Ti diffusion along the Σ11 symmetric tilt grain boundary of fcc Ir with boundary plane (113) and tilt axis [1-10]
functional: RPBE
remark: the same calculation in r2SCAN missed its lab check
Ti_Ir–V_Ir pair migration barrier along [1-10]: 1.31 eV
Ti_Ir–V_Ir pair migration barrier along [33-2]: 2.31 eV